Simulation summary

formula  symmetry  case  theory  remark  result  expt.
Mn-Fe-Ni compound MnFeNi$_2$  Imm2  ε$_{biax}$ = +1.5% in the (001) plane  PBEsol  -  average volume per atom 11 Å^3/atom  -
Hf-Zr-Ni-Sn compound Hf$_3$Zr$_2$NiSn$_3$  P6$_3$/mcm  -  PBE  -  formation energy -0.5 eV/atom  -
chalcopyrite ZnSiAs$_2$  -  -  PBEsol  -  CBM effective mass 0.34 m_0  -
Zn$_6$S$_4$TeSe  R3  -  PBEsol  -  calculated electronic band gap 1.4 eV  -
wurtzite BAs  -  ε$_{biax}$ = -1.2% in the (0001) plane  HSE06@PBE  -  calculated electronic band gap 1.8 eV  unstrained BAs (cubic, F-43m): band gap 1.81 eV
tin bismuth telluride SnBi$_2$Te$_4$  -  ultrathin sheet  vdW-DF-C09  -  calculated lowest direct bandgap 0.999 eV  -
Hg$_2$PI  P3m1  -  PBEsol+D3(BJ)  -  density of states within about 0.2 eV of the Fermi energy 0.068 states/eV per atom  -
lithium indium hafnium oxide LiInHf$_2$O$_6$  Pmm2  at 3 GPa  rev-vdW-DF2  doubtful  hole eff. mass (directional harmonic avg.) 4.456 m_0  -
GeSiC  P3m1  -  PBE  -  density of states at the Fermi energy 0.193 states/eV per atom  -
zinc-blende Sn$_{0.5}$Ge$_{0.5}$  -  -  GFN1-xTB (tight binding)  -  arithmetic mean of the Voigt and Reuss shear moduli 22.37 GPa; Young's modulus (Voigt–Reuss–Hill average) 60.20 GPa; elastic tensor component C$_{11}$ 86.12 GPa; elastic tensor component C$_{12}$ 54.31 GPa; elastic tensor component C$_{44}$ 28.12 GPa; ν$_{VRH}$ 0.345  -
barium silver titanium selenide BaAg$_2$TiSe$_4$  I222  ε$_{biax}$ = -2% in the (001) plane  PET-MAD-S 1.6 (machine-learned potential)  -  elastic strain energy 4.249 meV atom⁻¹; direction-averaged in-plane stress σ$_{ip}$ (positive for tension) -1.291 GPa  -
SnSSe  -  sheet, +1% biaxial strain in its plane  HSE06@PBE  -  ionization potential (IP) 6.7 eV  -